When substitutional C on the O site in monoclinic zirconium dioxide (P21/c) (charge -1, spin 1/2, on the O site with 4 Zr at a mean 2.21 Å, about C1 symmetry, nucleus: Zr with 6 O at 2.05 to 2.31 Å and 1 C at 2.28 Å, 2.28 Å from the atom with the most spin) is calculated with DFT-HSE06 (remark: this charge is never the stable one), the ⁹¹Zr quadrupole coupling constant C_Q is -21.8 MHz, the quadrupolar asymmetry parameter η_Q is 0.29, the net unpaired spin inside the atomic Voronoi polyhedron is 0.093 electrons, the N_s↑ − N_s↓ in the atom's PAW sphere is 0.018 electrons, the net p-electron spin within the atom's projector augmented-wave sphere is 0.010 electrons and the d-orbital spin population in the atom's PAW sphere is 0.056 electrons.
When H at an interstitial site adjacent to substitutional F on the O site in ordered Hf0.5Zr0.5O2 (Pc) (polar orthorhombic phase, Hf and Zr in alternate (001) planes, charge -1, spin 1/2, on the O site with 1 Hf and 2 Zr at a mean 2.11 Å, about C1 symmetry, nucleus: Zr with 6 O at 2.12 to 2.48 Å, 1 F at 2.15 Å and 1 H at 2.16 Å, with the most spin) is calculated with DFT-HSE06 (remark: not checked against measurements; this charge is never the stable one), the ⁹¹Zr quadrupole coupling constant C_Q is 33.1 MHz and the quadrupolar asymmetry parameter η_Q is 0.65.